Simulation summary

When RbAg3Se2 (P-3m1) is calculated with r2SCAN meta-GGA, the calculated max. energy gap near EF is 2.005 eV and the calculated energy gap between occupied and unoccupied states is 2.005 eV. When neutral V_{Ru} in LaRu2GeP (I4mm, no. 107) (25-atom host supercell, chemical potentials taken from the elemental phases) is calculated with r2SCAN+SOC, the formation enthalpy is 1.70 eV. When As_{Se} in MgAl2Se4 (P-42m, no. 111) (on 1 of 16 sublattice sites) is calculated with r2SCAN+D4, the calculated energy gap between occupied and unoccupied states is 1.106 eV. We ran r2SCAN meta-GGA on Mg2SiTe4 (I-42m) and found that its calculated max. energy gap near EF is 1.902 eV and its calculated energy gap between occupied and unoccupied states is 1.902 eV. When neutral Sc_{Sb} in Ba2Sc2Sb2P (I4/mmm, no. 139) (supercell of 35 atoms) is calculated with HSE06 hybrid DFT, the density of states N(E) averaged over approximately EF ± 0.4 eV is 0.689 states/eV per atom. When neutral P_{Co} in dittmarite-type KH2CoPO5 (40-atom host supercell, chemical potentials taken from the elemental phases) is calculated with DFT (PBEsol), the formation enthalpy is 0.41 eV. We ran HSE06 hybrid DFT on a neutral Ge-on-Zr antisite in Zr2TaGe2 (P4/mbm) (40-atom cell, from the pure elements) (remark: doubtful: it includes the strain energy of another functional's geometry) and found that its formation enthalpy is 4.20 eV. When a slab model of the (110) surface of BaCa2Mg (ca. 12 Å thick, in the ordered crystal's own setting, outermost Ca sites occupied by La) is calculated with r2SCAN meta-GGA, the vacuum work function is 2.71 eV. We ran r2SCAN+D3(BJ) on Sb_{Te} in AgHg2InTe4 (I-42m, no. 121) (on 1 of 16 sublattice sites) (remark: doubtful: it includes the strain energy of another functional's geometry) and found that its substitution energy is 0.99 eV. When ordered HgS0.125Te0.875 (Fmm2, no. 42) is calculated with HSE06 hybrid DFT, the calculated energy gap between occupied and unoccupied states is 0.114 eV. We ran r2SCAN meta-GGA on AcBr2I (Cmcm, no. 63) and found that its directional harmonic mean hole mass ⟨1/mh*⟩⁻¹ is 0.866 m₀. We ran r2SCAN meta-GGA on Cd_{Ga} in ordered Ga0.25Al0.75As0.5Sb0.5 (P3m1, no. 156) (on 1 of 4 sublattice sites) and found that its substitution energy is 0.57 eV.